Relaxed structures from a DFT study of H2O adsorbed on Mo(110) precovered with 1.7 C6H6 per nm²

They can include metastable forms and reference structures, such as a clean host or a free molecule. Learned potentials proposed many of the starting structures, and made any amorphous part.

A slab (C18H20Mo100O), relaxed in rev-vdW-DF2 with the first 50 atoms held:
139
Lattice="13.6343 0 0 -4.5448 12.8545 0 0 0 22.5" pbc="T T F"
Mo 0 0 6
Mo 2.727 0 6
Mo 5.454 0 6
Mo 8.181 0 6
Mo 10.907 0 6
Mo -0.909 2.571 6
Mo 1.818 2.571 6
Mo 4.545 2.571 6
Mo 7.272 2.571 6
Mo 9.998 2.571 6
Mo -1.818 5.142 6
Mo 0.909 5.142 6
Mo 3.636 5.142 6
Mo 6.363 5.142 6
Mo 9.089 5.142 6
Mo -2.727 7.713 6
Mo 0 7.713 6
Mo 2.727 7.713 6
Mo 5.454 7.713 6
Mo 8.181 7.713 6
Mo -3.636 10.284 6
Mo -0.909 10.284 6
Mo 1.818 10.284 6
Mo 4.545 10.284 6
Mo 7.272 10.284 6
Mo 0.909 1.286 8.226
Mo 3.636 1.286 8.226
Mo 6.363 1.286 8.226
Mo 9.089 1.286 8.226
Mo 11.816 1.286 8.226
Mo 0 3.856 8.226
Mo 2.727 3.856 8.226
Mo 5.454 3.856 8.226
Mo 8.181 3.856 8.226
Mo 10.907 3.856 8.226
Mo -0.909 6.427 8.226
Mo 1.818 6.427 8.226
Mo 4.545 6.427 8.226
Mo 7.272 6.427 8.226
Mo 9.999 6.427 8.226
Mo -1.818 8.998 8.226
Mo 0.909 8.998 8.226
Mo 3.636 8.998 8.226
Mo 6.363 8.998 8.226
Mo 9.089 8.998 8.226
Mo -2.727 11.569 8.226
Mo 0 11.569 8.226
Mo 2.727 11.569 8.226
Mo 5.454 11.569 8.226
Mo 8.181 11.569 8.226
Mo 8.192 -0.001 10.449
Mo 4.542 2.571 10.43
Mo 10.002 2.574 10.443
Mo 3.646 5.117 10.445
Mo 6.361 5.15 10.431
Mo 11.81 5.146 10.441
Mo 0.002 7.712 10.43
Mo 5.474 7.706 10.446
Mo 8.194 7.709 10.448
Mo 4.54 10.285 10.444
Mo 9.99 10.276 10.44
Mo -1.819 12.851 10.44
Mo 5.448 0.02 10.464
Mo 10.915 0.004 10.455
Mo 1.821 2.574 10.468
Mo 7.262 2.57 10.475
Mo 12.711 2.584 10.454
Mo 9.087 5.141 10.481
Mo 0.897 5.151 10.452
Mo -2.719 7.719 10.478
Mo 2.743 7.696 10.457
Mo -0.933 10.289 10.46
Mo 1.798 10.291 10.46
Mo 7.278 10.273 10.473
Mo -4.53 12.849 10.458
Mo 6.394 1.236 12.581
Mo 11.82 1.239 12.578
Mo 0.873 1.321 12.594
Mo 9.091 1.266 12.593
Mo 8.179 3.8 12.577
Mo 0.02 3.854 12.645
Mo 2.719 3.901 12.575
Mo 9.994 6.436 12.639
Mo 1.833 6.465 12.551
Mo -1.789 9.035 12.551
Mo 0.929 9 12.571
Mo 3.629 9.035 12.581
Mo 6.322 9.008 12.567
Mo 9.093 8.995 12.642
Mo 2.768 11.553 12.599
Mo 5.45 11.562 12.614
Mo 8.158 11.587 12.577
Mo 3.648 1.272 12.667
Mo 10.902 3.847 12.727
Mo 5.447 3.864 12.658
Mo 4.512 6.449 12.72
Mo 7.23 6.418 12.695
Mo -0.889 6.452 12.71
Mo 0.03 11.544 12.739
Mo -2.724 11.579 12.701
C 2.114 0.561 14.588
C 6.956 4.631 14.626
C 4.567 0.321 14.823
C 3.415 1.179 14.847
C -1.155 3.87 14.801
C 5.665 3.981 14.842
C 4.49 4.81 14.764
C -0.333 5.07 14.792
C 10.436 5.27 14.768
C 11.26 6.477 14.765
H 1.24 1.2 14.854
H 7.826 4 14.904
C 11.049 3.973 14.936
C 7.093 6.068 14.88
C 4.581 6.263 14.901
C -0.944 6.369 14.925
C 5.899 6.86 14.884
C -1.444 11.158 14.875
C -0.11 11.73 14.926
C -2.623 11.988 14.878
O 9.037 9.19 15.007
H 9.496 10.061 14.964
H 5.531 0.737 15.145
H 3.531 4.366 15.075
H 0.701 4.98 15.134
H 10.796 7.401 15.122
H 8.086 9.434 15.079
H -0.699 2.941 15.151
H 9.43 5.364 15.17
H 5.968 7.897 15.231
H -1.537 10.129 15.245
H 3.469 2.155 15.332
H 5.624 3.011 15.34
H 10.502 3.182 15.45
H 7.97 6.47 15.392
H 3.767 6.804 15.388
H -0.391 7.174 15.408
H 0.69 11.162 15.402
H -3.471 11.723 15.518

A slab (C18H20Mo100O), relaxed in rev-vdW-DF2 with the first 50 atoms held:
139
Lattice="13.6343 0 0 -4.5448 12.8545 0 0 0 22.5" pbc="T T F"
Mo 0 0 6
Mo 2.727 0 6
Mo 5.454 0 6
Mo 8.181 0 6
Mo 10.907 0 6
Mo -0.909 2.571 6
Mo 1.818 2.571 6
Mo 4.545 2.571 6
Mo 7.272 2.571 6
Mo 9.998 2.571 6
Mo -1.818 5.142 6
Mo 0.909 5.142 6
Mo 3.636 5.142 6
Mo 6.363 5.142 6
Mo 9.089 5.142 6
Mo -2.727 7.713 6
Mo 0 7.713 6
Mo 2.727 7.713 6
Mo 5.454 7.713 6
Mo 8.181 7.713 6
Mo -3.636 10.284 6
Mo -0.909 10.284 6
Mo 1.818 10.284 6
Mo 4.545 10.284 6
Mo 7.272 10.284 6
Mo 0.909 1.286 8.226
Mo 3.636 1.286 8.226
Mo 6.363 1.286 8.226
Mo 9.089 1.286 8.226
Mo 11.816 1.286 8.226
Mo 0 3.856 8.226
Mo 2.727 3.856 8.226
Mo 5.454 3.856 8.226
Mo 8.181 3.856 8.226
Mo 10.907 3.856 8.226
Mo -0.909 6.427 8.226
Mo 1.818 6.427 8.226
Mo 4.545 6.427 8.226
Mo 7.272 6.427 8.226
Mo 9.999 6.427 8.226
Mo -1.818 8.998 8.226
Mo 0.909 8.998 8.226
Mo 3.636 8.998 8.226
Mo 6.363 8.998 8.226
Mo 9.089 8.998 8.226
Mo -2.727 11.569 8.226
Mo 0 11.569 8.226
Mo 2.727 11.569 8.226
Mo 5.454 11.569 8.226
Mo 8.181 11.569 8.226
Mo 5.456 0.002 10.424
Mo 7.276 2.57 10.436
Mo 12.725 2.559 10.431
Mo 0.913 5.142 10.442
Mo 3.619 5.152 10.443
Mo 9.099 5.151 10.443
Mo 2.732 7.711 10.436
Mo 10.896 7.71 10.44
Mo -0.912 10.28 10.437
Mo 7.276 10.293 10.446
Mo 8.165 -0.001 10.463
Mo 10.896 0.015 10.457
Mo 1.8 2.575 10.453
Mo 4.534 2.571 10.48
Mo 9.992 2.587 10.461
Mo -1.809 5.132 10.473
Mo 6.376 5.136 10.457
Mo 0.002 7.71 10.479
Mo 5.44 7.709 10.465
Mo 8.175 7.717 10.468
Mo -3.624 10.27 10.457
Mo 1.828 10.284 10.476
Mo 4.55 10.276 10.451
Mo -4.516 12.843 10.467
Mo -1.792 12.853 10.458
Mo 0.901 1.293 12.579
Mo 3.622 1.276 12.572
Mo 11.826 1.279 12.57
Mo 10.912 3.831 12.581
Mo 5.438 3.886 12.579
Mo -0.966 6.446 12.586
Mo 4.572 6.412 12.567
Mo 9.994 6.429 12.577
Mo 7.274 6.456 12.596
Mo 0.962 8.985 12.578
Mo 6.383 9.007 12.586
Mo 9.08 9.018 12.593
Mo 2.784 11.562 12.576
Mo 5.489 11.555 12.595
Mo 8.156 11.572 12.585
Mo 6.396 1.276 12.663
Mo 9.121 1.266 12.746
Mo 2.754 3.831 12.746
Mo 0.002 3.857 12.686
Mo 8.18 3.853 12.686
Mo 1.817 6.392 12.689
Mo -1.813 9.013 12.701
Mo 3.622 9.003 12.673
Mo -2.749 11.588 12.745
Mo -0.002 11.569 12.661
C 6.591 3.088 14.604
C 0.197 5.589 14.618
C -0.185 9.854 14.625
C 1.198 3.335 14.847
C -1.208 12.1 14.819
C 7.604 0.844 14.871
C 8.929 1.434 14.938
C 6.421 1.654 14.851
C 9.042 2.883 14.868
H 5.708 3.72 14.853
C 7.879 3.719 14.877
C 2.533 3.917 14.933
C 0.026 4.16 14.874
C 2.646 5.365 14.895
H -0.692 6.208 14.869
C 1.494 6.213 14.881
C -1.478 9.224 14.889
H 0.705 9.245 14.889
C -2.643 10.059 14.889
C -0.023 11.289 14.852
C -2.538 11.508 14.925
O 3.923 8.941 15.019
H 4.375 9.819 15.047
H 3.423 0.292 15.142
H 4.669 8.294 15.052
H 1.093 2.292 15.177
H 9.991 3.32 15.203
H 3.594 5.793 15.239
H 10.048 9.625 15.237
H 2.973 12.66 15.212
H 5.512 1.293 15.338
H -0.891 3.79 15.335
H 7.922 4.713 15.327
H 0.882 11.663 15.333
H 9.732 0.866 15.41
H 3.316 3.349 15.442
H 1.551 7.193 15.357
H -1.523 8.251 15.379
H -3.331 12.076 15.415

A slab (C18H20Mo100O), relaxed in rev-vdW-DF2 with the first 50 atoms held:
139
Lattice="13.6343 0 0 -4.5448 12.8545 0 0 0 22.5" pbc="T T F"
Mo 0 0 6
Mo 2.727 0 6
Mo 5.454 0 6
Mo 8.181 0 6
Mo 10.907 0 6
Mo -0.909 2.571 6
Mo 1.818 2.571 6
Mo 4.545 2.571 6
Mo 7.272 2.571 6
Mo 9.998 2.571 6
Mo -1.818 5.142 6
Mo 0.909 5.142 6
Mo 3.636 5.142 6
Mo 6.363 5.142 6
Mo 9.089 5.142 6
Mo -2.727 7.713 6
Mo 0 7.713 6
Mo 2.727 7.713 6
Mo 5.454 7.713 6
Mo 8.181 7.713 6
Mo -3.636 10.284 6
Mo -0.909 10.284 6
Mo 1.818 10.284 6
Mo 4.545 10.284 6
Mo 7.272 10.284 6
Mo 0.909 1.286 8.226
Mo 3.636 1.286 8.226
Mo 6.363 1.286 8.226
Mo 9.089 1.286 8.226
Mo 11.816 1.286 8.226
Mo 0 3.856 8.226
Mo 2.727 3.856 8.226
Mo 5.454 3.856 8.226
Mo 8.181 3.856 8.226
Mo 10.907 3.856 8.226
Mo -0.909 6.427 8.226
Mo 1.818 6.427 8.226
Mo 4.545 6.427 8.226
Mo 7.272 6.427 8.226
Mo 9.999 6.427 8.226
Mo -1.818 8.998 8.226
Mo 0.909 8.998 8.226
Mo 3.636 8.998 8.226
Mo 6.363 8.998 8.226
Mo 9.089 8.998 8.226
Mo -2.727 11.569 8.226
Mo 0 11.569 8.226
Mo 2.727 11.569 8.226
Mo 5.454 11.569 8.226
Mo 8.181 11.569 8.226
Mo 4.544 2.568 10.425
Mo 10.005 2.563 10.437
Mo 12.708 2.58 10.447
Mo -1.818 5.138 10.441
Mo 6.364 5.146 10.436
Mo 0.011 7.716 10.428
Mo 5.467 7.705 10.449
Mo 8.179 7.72 10.437
Mo 4.539 10.284 10.445
Mo 9.996 10.272 10.444
Mo -1.815 12.848 10.434
Mo 5.449 0.019 10.467
Mo 10.918 0.003 10.46
Mo 1.813 2.582 10.48
Mo 7.266 2.568 10.473
Mo 3.643 5.119 10.456
Mo 9.088 5.141 10.477
Mo 0.897 5.158 10.453
Mo -2.725 7.717 10.476
Mo 2.745 7.693 10.466
Mo -0.926 10.284 10.456
Mo 1.801 10.293 10.461
Mo 7.277 10.278 10.477
Mo -4.532 12.848 10.459
Mo 3.649 12.85 10.451
Mo 6.398 1.246 12.582
Mo 0.886 1.306 12.577
Mo 9.095 1.276 12.592
Mo 11.826 1.268 12.594
Mo 8.216 3.804 12.587
Mo 2.732 3.883 12.566
Mo 1.807 6.435 12.582
Mo 9.968 6.464 12.573
Mo -1.781 9.007 12.57
Mo 0.918 8.996 12.569
Mo 3.625 9.024 12.588
Mo 6.32 9.008 12.568
Mo 9.098 8.985 12.65
Mo 2.773 11.549 12.595
Mo 5.458 11.569 12.621
Mo 8.159 11.582 12.576
Mo 3.655 1.271 12.668
Mo 5.453 3.866 12.66
Mo 10.928 3.864 12.699
Mo -0.91 6.428 12.683
Mo 4.518 6.446 12.739
Mo 7.248 6.413 12.685
Mo 0.027 11.545 12.745
Mo -2.709 11.574 12.69
Mo 0.03 3.842 12.751
C 2.1 0.574 14.595
C 7.021 4.631 14.612
C 11.159 5.684 14.632
C 4.55 0.321 14.838
C 5.725 3.996 14.849
C 4.564 4.84 14.824
C -0.015 5.483 14.845
H 1.224 1.211 14.852
C 3.403 1.185 14.854
C 12.183 3.442 14.894
C -0.121 4.03 14.933
H 7.894 3.993 14.871
C 11.003 4.253 14.889
C 7.184 6.059 14.879
C -1.182 6.315 14.876
C 4.676 6.29 14.923
H 10.282 6.314 14.889
C 6.006 6.873 14.882
C -1.471 11.166 14.883
C -0.134 11.731 14.933
C -2.641 12.001 14.87
O 8.902 9.109 15.018
H 8.064 9.636 14.983
H 5.516 0.732 15.163
H 12.089 2.406 15.24
H 3.607 4.41 15.15
H 0.934 5.928 15.172
H 6.094 7.909 15.227
H 9.594 9.774 15.21
H -1.569 10.136 15.248
H 3.465 2.164 15.334
H 5.682 3.021 15.337
H -1.129 7.308 15.326
H 0.674 3.483 15.448
H 10.101 3.878 15.375
H 8.09 6.436 15.356
H 3.877 6.849 15.414
H 0.664 11.157 15.409
H -3.535 11.713 15.429

A slab (C18H20Mo100O), relaxed in rev-vdW-DF2 with the first 50 atoms held:
139
Lattice="13.6343 0 0 -4.5448 12.8545 0 0 0 22.5" pbc="T T F"
Mo 0 0 6
Mo 2.727 0 6
Mo 5.454 0 6
Mo 8.181 0 6
Mo 10.907 0 6
Mo -0.909 2.571 6
Mo 1.818 2.571 6
Mo 4.545 2.571 6
Mo 7.272 2.571 6
Mo 9.998 2.571 6
Mo -1.818 5.142 6
Mo 0.909 5.142 6
Mo 3.636 5.142 6
Mo 6.363 5.142 6
Mo 9.089 5.142 6
Mo -2.727 7.713 6
Mo 0 7.713 6
Mo 2.727 7.713 6
Mo 5.454 7.713 6
Mo 8.181 7.713 6
Mo -3.636 10.284 6
Mo -0.909 10.284 6
Mo 1.818 10.284 6
Mo 4.545 10.284 6
Mo 7.272 10.284 6
Mo 0.909 1.286 8.226
Mo 3.636 1.286 8.226
Mo 6.363 1.286 8.226
Mo 9.089 1.286 8.226
Mo 11.816 1.286 8.226
Mo 0 3.856 8.226
Mo 2.727 3.856 8.226
Mo 5.454 3.856 8.226
Mo 8.181 3.856 8.226
Mo 10.907 3.856 8.226
Mo -0.909 6.427 8.226
Mo 1.818 6.427 8.226
Mo 4.545 6.427 8.226
Mo 7.272 6.427 8.226
Mo 9.999 6.427 8.226
Mo -1.818 8.998 8.226
Mo 0.909 8.998 8.226
Mo 3.636 8.998 8.226
Mo 6.363 8.998 8.226
Mo 9.089 8.998 8.226
Mo -2.727 11.569 8.226
Mo 0 11.569 8.226
Mo 2.727 11.569 8.226
Mo 5.454 11.569 8.226
Mo 8.181 11.569 8.226
Mo 4.537 2.576 10.447
Mo 12.721 2.576 10.435
Mo 6.373 5.144 10.425
Mo 8.184 7.706 10.431
Mo -3.627 10.285 10.433
Mo 1.823 10.283 10.446
Mo -1.817 12.847 10.43
Mo 6.354 12.84 10.445
Mo 8.185 0.017 10.457
Mo 13.629 0.006 10.461
Mo 1.811 2.579 10.473
Mo 7.273 2.57 10.463
Mo 10.007 2.553 10.46
Mo 0.926 5.14 10.463
Mo 3.639 5.141 10.46
Mo 9.095 5.133 10.469
Mo -1.816 5.152 10.474
Mo -0.007 7.698 10.453
Mo 2.708 7.714 10.46
Mo 5.443 7.716 10.467
Mo 10.899 7.727 10.462
Mo -0.896 10.266 10.475
Mo 4.528 10.304 10.45
Mo 7.279 10.28 10.453
Mo 0.919 12.847 10.468
Mo 0.968 1.233 12.602
Mo 3.655 1.271 12.588
Mo 6.338 1.305 12.597
Mo 9.073 1.306 12.592
Mo 5.473 3.873 12.567
Mo 8.16 3.854 12.577
Mo -0.898 6.429 12.57
Mo 1.846 6.412 12.588
Mo 4.574 6.411 12.572
Mo -1.818 8.977 12.592
Mo 6.345 9.042 12.573
Mo -2.732 11.571 12.573
Mo -0.055 11.604 12.612
Mo 5.474 11.561 12.571
Mo 8.193 11.571 12.579
Mo 11.822 1.273 12.659
Mo -0.011 3.829 12.689
Mo 2.731 3.854 12.671
Mo 10.899 3.862 12.744
Mo 7.295 6.437 12.687
Mo 0.918 8.998 12.685
Mo 3.663 8.971 12.746
Mo 9.081 9.007 12.668
Mo 2.729 11.564 12.687
Mo 9.995 6.426 12.752
C -0.234 1.991 14.608
C 7.518 8.366 14.611
C 1.106 10.752 14.616
C 10.943 2.16 14.823
C 9.969 8.147 14.822
H 6.64 9.009 14.847
C 12.118 1.342 14.854
H 0.66 1.371 14.859
C -0.084 3.421 14.864
C 11.037 3.614 14.918
C -1.275 4.216 14.868
C 8.514 6.116 14.892
C 9.848 6.694 14.928
C 7.338 6.934 14.859
C 2.121 8.506 14.859
C 8.809 8.988 14.866
C 3.45 9.097 14.937
C 0.944 9.323 14.874
C 3.558 10.546 14.889
H 0.22 11.379 14.872
C 2.399 11.383 14.877
O 3.104 3.793 15.016
H 3.73 4.557 15.001
H 9.994 1.713 15.149
H 3.684 2.997 15.069
H -2.71 8.582 15.148
H -1.183 5.251 15.217
H 2.027 7.463 15.188
H 4.506 10.983 15.224
H 12.081 0.342 15.291
H 0.825 3.794 15.338
H 8.401 5.089 15.256
H 6.426 6.578 15.344
H 0.028 8.95 15.336
H 8.871 9.991 15.293
H 2.438 12.375 15.33
H 4.242 8.53 15.431
H 10.242 4.132 15.456
H 10.627 6.165 15.48
